Within RPBE, Sc2CuSi in Amm2 (compare: mixture) is found to have a volume in RPBE of 18.94 Å³ per atom and a formation energy in RPBE of -0.537 eV per atom.